Computed values

compound & case & method & remark & log₁₀ k from the initial state at 100 °C, with k in s⁻¹ & log₁₀ k from the initial state at 200 °C, with k in s⁻¹ & log₁₀ k from the initial state at 300 °C, with k in s⁻¹ & log₁₀ k from the initial state at 400 °C, with k in s⁻¹ \\
\hline
monoclinic HfO$_{2}$(-111) hydroxylated to 2.3 terminal OH/nm² and 2.3 bridging OH/nm² & reaction O-H* + ZrI4 → O-ZrI3* + HI (first ligand exchange), 1.31 nm² surface cell & transition-state theory on rev-vdW-DF2//r2SCAN+rVV10 & r2SCAN+rVV10 missed its lab check on barriers; other bonds change too & -1.7 & 1.3 & 3.2 & 4.6 \\